| Formula | Case | Functional | Remark | A_iso(¹H) [MHz] | Principal ¹H hyperfine coupling constant of least magnitude [MHz] | Intermediate-magnitude principal value of the ¹H hyperfine tensor [MHz] | Principal ¹H hyperfine coupling constant of greatest magnitude [MHz] |
|---|---|---|---|---|---|---|---|
| low-density a-InGaZnO4 (ρ = 5.53 g/cm³) | H atom (neighbours Ga at 1.61 Å (which has 3 O), In at 1.96 Å (4 O); nearest O at 2.59 and 2.63 Å) at an O vacancy holding one H (charge 0; as H on metal; the missing O was bonded to 1 In and 2 Ga; nearest metals Ga at 1.6 Å, In at 2.1 Å, Ga at 2.4 Å, In at 3.5 Å and Zn at 3.5 Å) | r2SCAN | not checked against measurements; a learned potential made the glass; this form is never the stable one in HSE06 | 5.2 | 3.8 | 4.7 | 7.2 |